Computed values

- intermetallic Zr₅Al (Cm, No. 8): r2SCAN meta-GGA Drude plasma frequency 2.54 eV, Fermi velocity v_F (rms) 2.58 ×10⁵ m/s, ρλ 21.4 ×10⁻¹⁶ Ω m², minimum plasma frequency 1.72 eV, largest principal value of ω_p 3.47 eV, resistivity scaling figure of merit ρλ for the best axis 12.2 ×10⁻¹⁶ Ω m²
- intermetallic Y₂AuAl₂ (C2/m, No. 12): r2SCAN meta-GGA DOS at the Fermi level 0.51 per eV per atom
- CaCuSeF (P4/nmm): r2SCAN meta-GGA basal-plane hole effective mass 0.71 m_0
- RaV₂(P₂O₇)₂ (P1̄, No. 2): r2SCAN+U absolute difference between majority- and minority-spin VBM energies 1.85 eV, E_CBM(opposite spin) − E_CBM 1.27 eV
- C9H10BF3N3P (P21): r2SCAN+rVV10 avg. Bader vol. (C) 10.8 Å3, avg. Bader vol. (H) 6.3 Å3, avg. Bader vol. (B) 1.2 Å3, avg. Bader vol. (P) 22.4 Å3, avg. Bader vol. (N) 11.4 Å3, avg. Bader vol. (F) 16.2 Å3
- V2Fe5SiB2 (P4/mbm): r2SCAN meta-GGA V 3d contribution to N(E_F) in states per eV per V atom 0.34, Fe 3d contribution to N(E_F) in states per eV per Fe atom 0.36, Si 3p contribution to N(E_F) in states per eV per Si atom 0.036, B 2p contribution to N(E_F) in states per eV per B atom 0.042
- Zr2MoGa2 (P4/mbm): r2SCAN meta-GGA per-atom electron population of the occupied Zr(4d) states 3.0, occupied Zr 4d band center relative to the Fermi level -1.57 eV, per-atom electron population of the occupied Mo(4d) states 5.2, occupied Mo 4d band center relative to the Fermi level -1.21 eV, per-atom electron population of the occupied Ga(4s) states 1.1, occupied Ga 4s band center relative to the Fermi level -6.56 eV
- Tutton's salt Cs₂Ni(SO₄)₂·6H₂O: HSE06 hybrid DFT largest unsigned sphere-projected magnetic moment among nickel sites 1.75 μ_B
- dipotassium tetrathionate (Cc, No. 9): r2SCAN shifted to the HSE06 gap threshold energy for direct absorption of 1 per micrometer 5.15 eV, calculated absorption threshold measured from the band-gap energy 0.04 eV, threshold energy for direct absorption of 10 per micrometer 5.39 eV, α_dir(589 nm) 0.00 per μm, ideal solar conversion efficiency of a 0.5 micron thick PV cell without phonon-assisted absorption 0.0 %
- intermetallic La₂NiCu₃Ga₄ (P4̄m2, No. 115): r2SCAN meta-GGA per-atom electron population of the occupied Cu(3d) states 9.7, occupied Cu 3d band center relative to the Fermi level -3.33 eV, per-atom electron population of the occupied Ga(4s) states 1.2, occupied Ga 4s band center relative to the Fermi level -6.37 eV, per-atom electron population of the occupied Ga(4p) states 2.4, occupied Ga 4p band center relative to the Fermi level -2.54 eV
- vanadium nickel arsenide (VNi₁₄As) (P4/mmm, No. 123): r2SCAN meta-GGA mean atomic volume 10.8 Å³ per atom
- intermetallic SrPtZn (P6₃/mmc, No. 194): r2SCAN meta-GGA Fermi-level density of states g(E_F) in the presence of SOC 0.38 per eV per atom